According to r2SCAN meta-GGA, a neutral vanadium-on-Pd antisite defect in VPt2Pd in P4/mmm (supercell size: 32 atoms, reference: pure elements) has an E_form of -0.72 eV.
At the DFT (PBEsol) level, the neutral P vacancy (VP) (site 6 of 6) in InGaAl4P6 in P3m1 (supercell size: 36 atoms, reference: pure elements) shows an E_form of 3.68 eV.
At the rVV10 level, the neutral Sn vacancy (VSn) (next to 2 Se and 1 Te) in Sn3Ge5Se5Te3 in Pm (supercell size: 32 atoms, reference: pure elements) shows an E_form of 1.72 eV.
At the r2SCAN meta-GGA level, a neutral As-on-Cu antisite defect (AsCu) (12-fold site) in CaCu6As2 in P4/mmm (supercell size: 36 atoms, reference: pure elements) shows an E_form of -0.30 eV.
According to MACE-MPA-0+D3(BJ) (machine-learned potential), neutral interstitial H (H_i) in WMoS4 in P-6m2 (supercell size: 24 atoms, reference: pure elements) has an E_form of 0.84 eV.
At the AM05 level, neutral interstitial P (P_i) in HfZr3P4 in P3m1 (supercell size: 32 atoms, reference: pure elements) (remark: doubtful: it includes the strain energy of another functional's geometry) shows an E_form of 2.28 eV.
At the DFT (PBEsol) level, neutral interstitial N (N_i) in PdAg in P-6m2 (36-site supercell, μ_Pd at the Pd-rich limit) shows an E_form of 1.88 eV.
According to r2SCAN meta-GGA, neutral interstitial Si (Si_i) in Si5C in P2/m (24-site supercell, μ_Si at the Si-rich limit) has an E_form of 1.46 eV.
At the r2SCAN+SOC level, a neutral Hf-on-Rh antisite defect (HfRh) in Hf3Rh2CuGaAl2 in Cm (supercell size: 27 atoms, reference: pure elements) (remark: doubtful: it includes the strain energy of another functional's geometry) shows an E_form of 4.07 eV.
At the TM level, neutral interstitial C (C_i) in YAuGa6 in P4/mmm (supercell size: 32 atoms, reference: pure elements) (remark: doubtful: it includes the strain energy of another functional's geometry) shows an E_form of 4.75 eV.
At the MACE-MPA-0 (machine-learned potential) level, the neutral Al vacancy (VAl) in SrMg6Al2 in P4/mmm (supercell size: 72 atoms, reference: pure elements) shows an E_form of 0.61 eV.
According to PET-MAD-S 1.6 (machine-learned potential), the neutral C vacancy (VC) (5-fold site) in Hf6C5 in R-3m (33-site supercell, μ_C at the C-rich limit) has an E_form of 1.23 eV.
According to HSE06 hybrid DFT, a neutral Te vacancy (next to 3 Ge) in Ge2Bi2STe4 in R3m (36-atom cell, from the pure elements) (remark: doubtful: it includes the strain energy of another functional's geometry) has an E_form of 2.52 eV.
At the PET-OMat-S (machine-learned potential) level, a neutral Sn-on-In antisite defect (SnIn) in In2SnBr2I2 in P-1 (supercell size: 35 atoms, reference: pure elements) shows an E_form of 0.78 eV.
At the r2SCAN meta-GGA level, a neutral Ge vacancy in Rh2ZnGe in Fm-3m (32-atom cell, from the pure elements) (remark: doubtful) shows an E_form of 0.72 eV.
According to PET-OMAD-S (machine-learned potential), a neutral Ti-on-Nb antisite defect (TiNb) (site 2 of 5) in TiNb14Al in P4/mmm (supercell size: 32 atoms, reference: pure elements) has an E_form of 0.11 eV.
According to DFT (PBEsol), the neutral S vacancy (VS) (next to 3 Cd and 1 Mg) in Mg2Cd3S5 in Imm2 (supercell size: 30 atoms, reference: pure elements) has an E_form of 2.91 eV.
According to r2SCAN+SOC, neutral interstitial C (C_i) in NbIr2Rh in P4/mmm (supercell size: 32 atoms, reference: pure elements) has an E_form of 1.71 eV.
At the PET-MAD-S 1.6 (machine-learned potential) level, a neutral Rh-on-Zn antisite defect (RhZn) in ScRhZn4 in F-43m (supercell size: 24 atoms, reference: pure elements) shows an E_form of -0.37 eV.
At the rev-vdW-DF2 level, a neutral N vacancy in Zr3N in R-3c (32-atom cell, N-rich) (remark: doubtful: it includes the strain energy of another functional's geometry) shows an E_form of 4.18 eV.
At the DFT (PBEsol) level, a neutral Al vacancy in CrAlF6 in R-3 (32-atom cell, from the pure elements) shows an E_form of 10.14 eV.
At the DFT (PBEsol) level, the neutral Au vacancy (VAu) in MgAuSb in I-4m2 (-2% biaxial (001) strain, 24-atom supercell, elemental reference states) shows an E_form of 0.71 eV.
At the DFT (PBEsol) level, a neutral Pb-on-Zn antisite defect (PbZn) in La5ZnPb3 in P63/mcm (supercell size: 36 atoms, reference: pure elements) shows an E_form of -0.68 eV.
At the r2SCAN meta-GGA level, the neutral Al vacancy (VAl) (13-fold site) in Ir3Al4 in R-3m (28-site supercell, μ_Al at the Al-rich limit) shows an E_form of 3.60 eV.
At the BLYP level, the neutral Al vacancy (VAl) (site 3 of 4) in In2Al2N3As in Pm (supercell size: 32 atoms, reference: pure elements) (remark: doubtful: it includes the strain energy of another functional's geometry) shows an E_form of 5.50 eV.
According to r2SCAN meta-GGA, a neutral Ta-on-Co antisite defect (TaCo) in Ti2Ta2Co in I4/mmm (supercell size: 25 atoms, reference: pure elements) (remark: doubtful: it includes the strain energy of another functional's geometry) has an E_form of 1.64 eV.
At the r2SCAN meta-GGA level, the neutral N vacancy (VN) (site 3 of 6) in TaW4MoN6 in P3m1 (supercell size: 48 atoms, reference: pure elements) shows an E_form of 1.22 eV.
According to MACE-MPA-0 (machine-learned potential), the neutral Y vacancy (VY) in YNiGa in Pnma (supercell size: 24 atoms, reference: pure elements) has an E_form of 3.05 eV.
At the MS1 level, the neutral Co vacancy (VCo) (next to 8 Co, 2 Ta and 2 Ti) in Ti2TaNbCo12 in P4/mmm (supercell size: 32 atoms, reference: pure elements) (remark: doubtful: it includes the strain energy of another functional's geometry) shows an E_form of 1.56 eV.
According to DFT-LDA, the neutral Sb vacancy (VSb) (site 5 of 7) in InGa5AlSb7 in Cm (supercell size: 42 atoms, reference: pure elements) (remark: doubtful: it includes the strain energy of another functional's geometry) has an E_form of 2.16 eV.
According to SevenNet-l3i5+D3(BJ) (machine-learned potential), a neutral Au vacancy (site 3 of 3) in Cs4Au3Ag in Pmm2 (32-atom cell, from the pure elements) (remark: doubtful: it relaxed to a cell whose proportions differ from the given one's by over 8%) has an E_form of 0.49 eV.
According to r2SCAN meta-GGA, a neutral Hg-on-Se antisite defect (HgSe) in Hg4SSe2Te in I-42m (supercell size: 32 atoms, reference: pure elements) has an E_form of 1.98 eV.